Computed values

When gaseous TiF4 (name: titanium tetrafluoride) is calculated with binary-encounter-Bethe (BEB) theory on Hartree-Fock orbitals with an ωB97M-V threshold (remark: not checked against measurements; Hartree-Fock's electronic state may differ from DFT's), the total electron-impact ionization cross section Q_ion(500 eV) is 4.20 Å² and the total electron-impact ionization cross section Q_ion(1000 eV) is 2.71 Å².
When gaseous BeF2 (name: beryllium difluoride) is calculated with binary-encounter-Bethe (BEB) theory on Hartree-Fock orbitals with an ωB97M-V threshold (remark: not checked against measurements; its ionization threshold is unsure), the total electron-impact ionization cross section Q_ion(500 eV) is 2.14 Å² and the total electron-impact ionization cross section Q_ion(1000 eV) is 1.37 Å².